Calculated properties

amorphous HfO2 surface at a coverage of 6.7 OH per nm², C atom (bonded to 3 H and C; one of 3 alike) of intact adsorbed tBuOH, surface concentration Γ = 0.84 nm⁻² by PBEsol ΔSCF on r²SCAN+rVV10 geometries (remark: its lab check passed, but had no case like this; one small patch, and a learned potential made the glass) -> C 1s core-level binding energy (CLBE, from the surface's pre-adsorption vacuum level, aligned to one measured peak) 289.68 eV
α-cristobalite SiO2 cut along the (101) plane and hydroxylated to 4.9 Q³ Si–OH groups per nm², etch step (*O)3SiF + H2O(g) → (*O)2SiF(OH) + *OH (H2O breaking the Si-O back bond; biaxially strained by +2%), simulation cell of 1.70 nm² by transition-state theory on HSE06-D3(BJ)//r²SCAN+rVV10 (remark: r2SCAN+rVV10 missed its lab check on barriers; a higher saddle may lie on the way) -> decadic logarithm of the barrier-crossing frequency per vacant site in s⁻¹ from the gas at 1 Torr and 25 °C -15.1, decadic logarithm of the barrier-crossing frequency per vacant site in s⁻¹ from the gas at 1 Torr and 250 °C -7.7, decadic logarithm of the barrier-crossing frequency per vacant site in s⁻¹ from the gas at 1 Torr and 600 °C -3.7, log10 k (k in s⁻¹, reaction from the adsorbed state, 25 °C) -14.9, log10 k (k in s⁻¹, reaction from the adsorbed state, 250 °C) -3.2, log10 k (k in s⁻¹, reaction from the adsorbed state, 600 °C) 3.1
reaction Ir(EtCp)(cod)* → Ir(EtCp)* + cod* on Ir(100), cod: 1,5-cyclooctadiene by RPBE//rev-vdW-DF2 (remark: only an estimate, as no saddle converged) -> apparent activation barrier, referenced to the gas-phase reactant 3.47 eV